{"formula": "Cu₃SnTa₃O₁₁", "sg": "No. 167", "case": "ion: O, by: vacancy, directions: 1", "xc": "r²SCAN+U (on a learned potential's structures, which DFT didn't relax again where its forces were small, with any size correction from that potential's own relaxations)", "remark": "here with no correction for the supercell's size", "Em(V_O) along the lowest-barrier path [eV]": 0.37}